Calculated properties

## Ba₂LaTe₃ [#164]
r2SCAN+rVV10 results
remark: metallic, and in good metals electrons carry most of the heat
K/μ: 1.83
longitudinal speed of sound: 3.54 km/s
transverse speed of sound: 1.99 km/s
Debye velocity: 2.21 km/s
Debye temperature θ_D: 194 K
lower limit of lattice thermal conductivity: 0.36 W m⁻¹ K⁻¹